Simulation summary

Formula & Space group & Case & Method & E_m(V_O) for 3D percolation (MLIP) [eV] \\
\hline
Zn2SnO4 & P4122 & ion: O, by: vacancy, directions: 3 & a learned potential (on structures that it relaxed and DFT didn't) & 1.71 \\
TaCa2Na3O6 & Fddd & ion: O, by: vacancy, directions: 3 & a learned potential (on structures that it relaxed and DFT didn't) & 2.61 \\